Calculated properties

formula & space group & system & functional & energy of formation [eV/atom] \\
\hline
chalcopyrite MgSnP$_2$ & - & - & r2SCAN+rVV10 & -0.4 \\
Nd$_4$PdO$_7$ & P$\bar{1}$ & - & r2SCAN & -3.2 \\
VZn$_2$Al & P4/mmm & - & r2SCAN & -0.2 \\
FePdSb$_6$ & C2/m & - & r2SCAN & -0.1 \\
Ba$_3$Nb$_4$O$_{12}$ & Im$\bar{3}$m & - & r2SCAN+rVV10 & -3.2 \\
Mg$_{24}$Zn$_4$Ni$_3$GeO$_{32}$ & I4/mmm & - & r2SCAN+U & -2.6 \\
tin ditelluride & I4/mcm & - & r2SCAN+rVV10 & -0.1 \\
CoAl$_3$O$_6$ & R3 & - & r2SCAN+U & -2.8 \\
Co$_{13}$Pt$_2$ & P$\bar{1}$ & - & r2SCAN & 0.0 \\
Sc$_{11}$Ir$_4$In$_9$ & Cmmm & - & r2SCAN+rVV10 & -0.8 \\
VS5 & C2/c & - & r2SCAN+rVV10 & -0.5 \\
Zn$_{26}$InS$_{27}$ & F$\bar{4}$3m & - & r2SCANh & -1.0 \\
UZrC$_2$ & R$\bar{3}$m & - & r2SCAN & -0.6 \\
La$_5$Ge$_3$ & P6$_3$/mcm & - & r2SCAN & -0.8 \\
Cu$_3$BSe$_4$ & I$\bar{4}$2m & - & r2SCAN & -0.2 \\
CoPd$_6$Cu & Fm$\bar{3}$m & - & r2SCAN & 0.0 \\
MnNi$_{15}$Zn$_4$ & P4/mmm & - & r2SCAN & -0.1 \\
YTiNbO$_6$ & P2$_1$/c & - & r2SCAN & -3.4 \\
WNi3 & Pmmn & - & r2SCAN+rVV10 & -0.1 \\
YSiTe3 & P-31m & - & r2SCAN+rVV10 & -0.9 \\
CuTaO3 & Cmcm & - & HSE06 & -2.1 \\
Bi$_3$InO$_6$ & R$\bar{3}$ & no spin & r2SCANh & -1.3 \\
TbBi$_2$O$_4$Br & P4/mmm & - & r2SCAN+D4 & -2.2 \\
CsV4S8 & C2 & - & r2SCAN & -1.2 \\